At the r2SCAN+D3(BJ) level, a two-dimensional (2D) nanosheet of PtPd₂Te₃Se₃ (#146) (1-layer) shows a mean distance to the nearest neighbour of 2.584 Å, a height between the outermost atoms of 2.732 Å and a lattice constant a of 6.625 Å.
At the DFT-HSE06 level, Mo2V2Se7Te (Cm) shows a largest spin moment on one atom of 1.439 μB.
According to WC, Ba₄Mg₄Bi₂SbAsH₄ (#6) has an energy of mixing from Ba2Mg2BiSbH2 and Ba2Mg2BiAsH2 in the P21/m structure of 2.114 meV/atom.
At the TM level, Pb(Al) in ZrNiCuAl (#216) (substituted fraction x = 1/8) shows a density of states within about 0.4 eV of the Fermi level of 0.417 states/eV per atom.
At the evGW@r2SCAN level, neutral V(Ti) in YTiNO₂ (#24) (supercell of 40 atoms) (remark: doubtful) shows a theoretical widest gap near the Fermi level of 1.929 eV.
At the HISS+SOC level, the (110) surface plane of SrGaP (#62) (7.7 Å thick) (remark: doubtful: it includes the strain energy of another functional's geometry) shows a surface energy of 0.83 J/m².
At the DFT-HSE06 level, the (11-20) surface of Nb4InC2Se (P-6m2) (8.1 Å film) shows a density of states within about 0.2 eV of the Fermi level of 0.361 states/eV per atom.
According to DFT-PBEsol, Po2SO3 (Pn-3m) has a volume of 16.3 Å³ per atom.
According to DFT-r2SCAN, Mo₃W (#225) has a volume of 15.7 Å³ per atom.
According to DFT-PBEsol, Te(Ca) in powellite (calcium molybdenum oxide) (substituted fraction x = 1/8) (remark: doubtful: the cell isn't fully relaxed) has a net spin moment of the cell of 2 μB and a largest spin moment on one atom of 0.336 μB.
At the DFT-PBEsol level, Ni₂Ge₃O₈ (#12) shows a largest spin moment on one atom of 1.556 μB.
At the DFT-PBEsol level, Ga substituting for Hg in Ba2Hg (I4/mmm) (1 in 9) shows a density of states within about 0.4 eV of the Fermi level of 0.924 states/eV per atom.
At the DFT-HSE06 level, Li(Pd) (site 2 of 4) in MgHf₂Pd₉ (#123) (substituted fraction x = 1/18) shows a density of states within about 0.4 eV of the Fermi level of 0.192 states/eV per atom.
According to BEEF-vdW, the (10-11) surface of Fe4Co3 (R-3m) (10.1 Å film) has a work function of 4.30 eV.
According to DFT-r2SCAN, neutral Ge(Pd) (10-fold site) in Ca₂Pd₆Ge₃ (#157) (supercell of 33 atoms) has a mean outward shift of the defect site's first shell of neighbours of -0.007 Å and a largest shift of a host atom of 0.054 Å.
At the r2SCAN+rVV10 level, InGa₃Al₂N₆ (#157) shows a volume of 11.6 Å³ per atom.